First-principles data

a-Al$_{2}$O$_{3}$ with a surface OH coverage of 7.2 per nm², reaction MoCl5 → MoCl4* + Cl* at a full inhibitor layer of aniline (bound by aniline + OH* → C6H6N* + H2O; 4.5 per nm²), 1.11 nm² supercell, gas pressure 10 Pa by transition-state theory on r2SCAN+rVV10 (remark: not checked against measurements; a structure isn't fully relaxed; from a constrained structure, not a true saddle; one patch of a glass that a learned potential made; the final products' energy is unknown; the slab has a lower form; with estimated vibrations) => log10 of the net rate per site in s⁻¹, ignoring competing reactions (250 °C) -31.3, log10 of the net rate per site in s⁻¹, ignoring competing reactions (400 °C) -24.9, log10 of the net rate per site in s⁻¹, ignoring competing reactions (550 °C) -20.8
O interstitial at the asymmetric 86° (8 -9 1 5)/(4 -3 -1 -15) grain boundary in hcp Ru, stability rank 58 (of 143 sites, from the most stable down) by ML interatomic potential, 0.97 solute atoms per nm² of area by DFT-PBEsol (remark: not checked against measurements) => segregation energy from its most stable site in bulk Ru (negative if bound) -1.32 eV
otherwise Cl-terminated Si(001)-(2×1), reaction SiH2(g) → SiH2* (addition to dangling bonds; the Si atom bridges the two sites) at the two atoms of one dimer (bare Si and bare Si), 2.36 nm² supercell by HSE06-D3(BJ)//r2SCAN+rVV10 (remark: not checked against measurements; a structure isn't fully relaxed) => reaction energy (from the separated reactants to the product) -3.91 eV
N-for-O substitution in amorphous Ga-Zn oxide with 2 Ga to every 1 Zn, at the oxygen site bound to gallium at 1.83 and 1.94 Å and to zinc at 2.09 Å before defect formation by DFT-HSE06 (remark: a learned potential made the glass; not checked against measurements, and a related check on crystals missed; one site in one model) => reaction energy of filling the O vacancy (negative if favourable) (from ½N2, charge 0 when empty and -1 when filled, Fermi level at the conduction band minimum) -0.20 eV, reaction energy of filling the O vacancy (negative if favourable) (from ½N2, charge +2 when empty and -1 when filled, Fermi level at the conduction band minimum) -1.59 eV
pristine C54 TiSi$_{2}$(001), surface Ti atom (bonded to 8 Si, and to Cl and Mo of the adsorbate; level with the adsorbate-free surface's top heavy atom) beside intact adsorbed MoO2Cl2, adsorbed at a surface density of 0.64 × 10¹⁴ per cm² by PBEsol ΔSCF on r2SCAN+rVV10 geometries (remark: its lab check passed, but had no case like this; the thin slab distorts; the surface is metastable, as it has a lower form; partly dissociated, with a bond stretched by over 18%; its calibration, in a metal, may not carry over; at best metastable, as a reacted form is lower) => core-level Ti 2p3/2 binding energy (from the Fermi level, calibrated to one measured line) 453.94 eV
amorphous phase of Zr$_{2}$Al$_{2}$O$_{7}$, reaction Zr-O + H2O → Zr-OH + H-O of one molecule with one Zr-O bond, attack at Zr 6-fold coordinated by O, leaving O 3-fold coordinated by Zr at 104° and 146° to the reacting bond, one 1.97 Å bond chosen for low product energy by r2SCAN on r2SCAN+rVV10 geometries (remark: the same calculation in r2SCAN+rVV10 missed its lab check on reaction energies; a learned potential made the glass; other bonds change too; the search is unsure in glasses with a metal; the molecule splits at another bond first; the attacked bond doesn't fully break) => reaction energy (from the free gas and the empty glass, negative if favourable) -0.70 eV
CdSe (F-43m, No. 216), slip by 1/2[1-10] on the (111) plane, glide set by DFT-r2SCAN (remark: not checked against measurements) => unstable stacking fault energy (relaxed only along the normal) 1926 mJ/m², fraction of the slip at the energy's maximum (relaxed only along the normal) 0.5, greatest restoring stress (relaxed only along the normal) 16.32 GPa
subsurface interstitial O under the Al/Rh-terminated RhAl(110) surface, the most weakly bound atom of an adsorbed layer of 10.6 O atoms/nm² (8 per cell), with the others left on the surface, most stable site 2.15 to 4.3 Å deep by BEEF-vdW on rescaled rev-vdW-DF2 geometries (remark: the same calculation in rev-vdW-DF2 missed its lab check on pure metals; the layer reconstructs the surface, and other reconstructions may be lower; a whole plane shifted sideways, so it may depend on the slab's size) => energy relative to O on the surface 4.01 eV
bare Co(0001), C atom (in CH3Al; bonded to 3 H and Al) of reacted AlMe3 (split into CH3Al (on Co) and 2 × CH3 (on Co)), coverage 1.19 per nm² by RPBE ΔSCF on r2SCAN+rVV10 geometries (remark: its lab check passed, but had no case like this; other products may be lower; the hole is probably overscreened in this small cell) => core-level C 1s binding energy (from the Fermi level, calibrated to one measured line) 283.85 eV
bare TiN(100) surface, reaction Ru(EtCp)(dmpd) → Ru(dmpd)* + EtCp* (Ru(EtCp)(dmpd) = (2,4-dimethylpentadienyl)(ethylcyclopentadienyl)ruthenium) at a full inhibitor layer of pyridine (bound by pyridine → C5H4N* + ½ H2; 4.5 per nm²), surface cell area 1.78 nm² by optB88-vdW//r2SCAN+rVV10 (remark: not checked against measurements; from a constrained structure, not a true saddle) => transition-state energy (relative to the separated reactants) 7.05 eV, activation barrier (from the adsorbed state) 7.85 eV, shift of the transition-state energy by the inhibitor (inhibited less uninhibited surface, each at its best site) 6.86 eV
gas-phase reaction Al(CH3CH(CH2)CH3)Cl2 → Al(CH3)Cl2 + CH3CHCH2 by ωB97M(2)//PBE0-D3(BJ) (remark: not checked against measurements) => reaction enthalpy at 298 K 82.1 kJ/mol
magnesium-doped InP (F-43m) with a dopant concentration of 7.3×10²⁰ atoms/cm³ (3.7% of the indium replaced), non-SOC calculation, ordered array of charge-neutral dopants, undoped r2SCAN+rVV10 cell parameters by DFT-r2SCAN (remark: the same calculation in HSE06 missed its lab check) => rise of the absorption edge 0.395 eV, optical effective mass of the holes 0.541 m_e, unscreened plasma energy 1.36 eV
amorphous InGaZnO4 (cooled at 3 K/ps), O atom (neighbours Ga at 1.89 Å (which has 5 O), In at 2.17 Å (6 O), In at 2.24 Å (6 O), In at 2.36 Å (6 O)), defect-free, quenched sample 4, 1 eV broadening, energy scale calibrated to ZnO's measured peak by LAK with a full core hole on r2SCAN geometries (remark: not checked against measurements; a learned potential made the glass) => peak cross-section of the O K-edge absorption (1st of 3 peaks) 0.97 Mb, peak cross-section of the O K-edge absorption (2nd of 3 peaks) 0.92 Mb, peak cross-section of the O K-edge absorption (3rd of 3 peaks) 0.93 Mb
a-HfO$_{2}$ with a surface OH coverage of 6.7 per nm², reaction C3H9OSi* + H2O → C3H10OSi + OH* at a full inhibitor layer of (diethylamino)trimethylsilane (bound by SiMe3(NEt2) + H* → SiC3H9* + C4H11N; 2.5 per nm²), 1.19 nm² supercell, gas pressure 10 Pa by transition-state theory on HSE06-D3(BJ)//r2SCAN+rVV10 (remark: r2SCAN+rVV10 missed its lab check on layers' densities and losses; one patch of a glass that a learned potential made; the loss may only thin the layer) => log10 of the net rate per site in s⁻¹, ignoring competing reactions (150 °C) -0.9, log10 of the net rate per site in s⁻¹, ignoring competing reactions (250 °C) -0.6, log10 of the net rate per site in s⁻¹, ignoring competing reactions (350 °C) -0.4, log10 of the net rate per site in s⁻¹, ignoring competing reactions (450 °C) -0.2
isolated Co⁰–Re⁰ atom pair, vs. E$_{cm}$, classical scattering on the repulsive part of V(r), lowest state found by scalar-relativistic CCSD(T) (remark: not checked against measurements; less sure, as one determinant describes the pair poorly) => momentum-transfer cross section (at 100 eV) 3.96 Å²
CH$_{3}$C(O)CHC(CH$_{2}$)O* → CH$_{2}$C(O)CHC(CH$_{2}$)O* + H* on Mo(111) by rev-vdW-DF2 (remark: not checked against measurements) => reaction energy (each species adsorbed separately) -0.37 eV
Ga$_{0.75}$Sc$_{0.25}$N (wurtzite), La content 4.17% of cation sites, unstressed, one Ga$_{34}$Sc$_{12}$La$_{2}$N$_{48}$ SQS, uniform polarity inversion across the flat-layer hexagonal state by r2SCAN+rVV10 => volume per cation site (at the transition state) 23.91 Å³, c/a ratio (at the transition state) 1.344, theoretical band gap (at the transition state) 1.75 eV
amorphous In-Ga-Zn oxide (In:Ga:Zn = 1:4:1), O atom (bonded to 2 Ga and 2 Zn at 1.93 to 2.10 Å), defect-free, quenched sample 2 by HSE06 on r2SCAN geometries (remark: such values missed their lab check; a learned potential made the glass) => quadrupole coupling C_Q of ¹⁷O -2.73 MHz
hydroxylated monoclinic ZrO2(-111), with 4.5 bridging OH per nm², reaction O-H* + HfCl4 → O-HfCl3* + HCl at a full inhibitor layer of (dimethylamino)trimethylsilane (bound by SiMe3(NMe2) + H* → SiC3H9* + C2H7N; 3.0 per nm²), 1.33 nm² cell by r2SCAN+rVV10 (remark: not checked against measurements; a higher saddle may lie on the way; from a constrained structure, not a true saddle; the true top may be higher) => transition-state energy (relative to the separated reactants) 0.69 eV, activation barrier (from the adsorbed state) 1.03 eV, shift of the transition-state energy by the inhibitor (inhibited less uninhibited surface, each at its best site) 3.05 eV
Al$_{0.25}$Ga$_{0.75}$N(0001)–Al$_{2}$O$_{3}$ interface structure, O atom (bonded to 2 Al at 1.71 to 1.72 Å with an angle of 137°; 5.1 Å from the defect's centre; 1.5 Å into the amorphous Al2O3 from the interface at the N face (000-1) of Al0.25Ga0.75N) at an O vacancy (charge 0; 1.1 Å into the amorphous Al2O3 from the interface at the N face (000-1) of Al0.25Ga0.75N) in a stack by r2SCAN ΔSCF on HSE06 geometries (remark: atoms' shifts narrowly missed their lab check; one small model of the interface; the glass has partly ordered; atoms move off their sites) => core-level O 1s binding-energy shift (relative to the same atom without the defect) 0.04 eV
InP, H$_{i}$-V$_{In}$ associate, charge -2, atom: P with 3 In at 2.52 to 2.53 Å, 2.2 Å from the defect by HSE06 ΔSCF on r2SCAN geometries (remark: such values missed their lab check, which had only other elements; one k-point can split like atoms by about 0.3 eV) => core-level P 2p binding-energy shift (relative to the perfect crystal) -1.05 eV
amorphous In-Zn-O with In:Zn = 2:1, O atom (bonded to 4 In; 2.44 Å from the defect) at an O vacancy holding two H (charge 0; as two H on metals; the missing O was bonded to 4 In; nearest metals In at 2.1 Å, In at 2.2 Å, In at 2.7 Å, In at 3.0 Å and In at 3.5 Å) by DFT-r2SCAN (remark: such values missed their lab check; a learned potential made the glass; the structure isn't a minimum in HSE06) => quadrupole coupling C_Q of ¹⁷O -2.20 MHz, field-gradient asymmetry η 0.74
magnesium impurity at the asymmetric Σ9 CSL boundary on (111)/(-1-15), tilted about [1-10], in fcc Cu, 1.00 nm² per solute atom by DFT-r2SCAN (remark: this method missed its lab check) => segregation energy from a substitutional site in bulk Cu (negative if bound) (most stable site) -0.47 eV
BPSG dielectric containing three boron and two phosphorus atoms per 14 silicon atoms (represented by Si$_{28}$B$_{6}$P$_{4}$O$_{75}$), one triplet O2 molecule, guest in the most stable position of one cell, its centre 2.84 Å from the nearest atom of the empty glass, nearest guest–host pair O–O at 2.87 Å by r2SCAN on r2SCAN+rVV10 geometries (remark: not checked against measurements; the glass is a bond-switching model; the search can miss sites where the gas takes an electron or reacts) => solution energy (from the free gas, negative if bound) -0.03 eV